Calculated properties

- HgIn2S4 thiospinel, temperature: 300: HSE largest eigenvalue of the κ_l tensor at 300 K (HSE06 + BTE) 1.90 W/mK, directionally averaged lattice thermal conductivity κ_L of the isotopically pure crystal at 300 K from the HSE06 phonon BTE 1.90 W/mK, four-phonon scattering rate normalized to the total rate for heat-carrying phonons at 300 K (BTE at the HSE06 level) 10.7 %, mean free path above which phonons carry half of the heat at 300 K (Boltzmann transport, HSE06) 21.7 nm, lattice thermal conductivity along the a axis at 300 K from the Boltzmann transport equation with HSE06 1.90 W/mK, phononic thermal conductivity κ_ph parallel to the crystallographic b axis at 300 K from the BTE at the HSE06 level 1.90 W/mK
- Ba3Lu4O9 in R3, No. 146, wavelength: 355, thickness: 2000, diameter: 50, bias: 3, gap: HSE06, bands: hse06: HSE06, with r2SCAN's spin-orbit correction calculated band gap energy E_g of the photodiode material 4.82 eV
- Sr3Ga2As4 in C2/c, No. 15: Boltzmann equation in r2SCAN ratio of coherence conductivity κ_c to total lattice thermal conductivity κ_L at 300 K (BTE with the r2SCAN functional) 12.12 %, κ_L anisotropy (max/min) at 300 K from the r²SCAN phonon BTE 1.40, r2SCAN BTE phonon thermal conductivity κ_ph in the direction of poorest heat conduction at 300 K 1.21 W/mK, mean phonon Γ/ω (r2SCAN, 300 K) 1.9 %, r2SCAN BTE lattice thermal conductivity at 300 K, averaged over x, y and z 1.53 W/mK
- CdBeSe2 in I-42d, No. 122, temperature: 300: r²SCAN κ_ph ∥ c (300 K, BTE, r2SCAN) 6.28 W/mK, r2SCAN isotope effect P = (κ_pure − κ_nat)/κ_nat on the lattice thermal conductivity at 300 K 2.8 %
- Sn2Se3 in P-3m1, No. 164, (0001) slab: r2SCAN+rVV10 vacuum work function 5.1 eV
- Zr5Si3B in P63/mcm, No. 193: r2SCAN, intrinsic part, bands filled at 300 K r²SCAN intrinsic SHC for a spin current polarized along its flow direction 99 ħ/e S/cm, spin-Hall conductivity (SHC) at the r²SCAN level -179 ħ/e S/cm
- LiSrTl4 in Cmcm: r²SCAN net magnetization 0.0 μB per atom
- SbSiSe in Pnna, No. 52: AMSET (on r2SCAN's bands) electron mobility (μ_e) in the PD 15.2 cm²/(V s), hole drift mobility in the photodiode 12.5 cm²/(V s)
- BaCu2Al3 in Cmcm, No. 63: r²SCAN electrical resistivity due to phonon scattering at 300 K in the direction of highest conductivity, calculated with r²SCAN 15.32 μΩ-cm
- Ge(SeO4)2 in C2/c, No. 15: r2SCAN+rVV10 net magnetization 0.0 μB per atom
- ordered Ba0.8Sr0.2O in I4/m, No. 87: Meep, on r2SCAN with the gap of HSE06 wire-grid extinction ratio (ER) at λ = 193 nm 12.5 dB, pass-axis transmittance of the wire grid at 193 nm 49 %
- Hg3HfTe2Cl6 in P21/c, No. 14: r2SCAN+rVV10 incompressibility 22 GPa
- Sc4AsTe3 in P-3m1, No. 164: r2SCAN+rVV10 modulus of elasticity in shear 47 GPa, E-modulus 117 GPa
- ordered Mg0.8Zn0.2O in I4/m, No. 87: r2SCAN+rVV10 ΔE_f -2.7 eV atom⁻¹
- Tl2Ni3F8 in C2/m, No. 12: r2SCAN+U mean atomic volume 16 Å³ per atom
- MgMnF5 in P-1, No. 2: derived from displacements and Berry phases for the dielectric response (r2SCAN+U) lowest polar phonon frequency 100 cm-1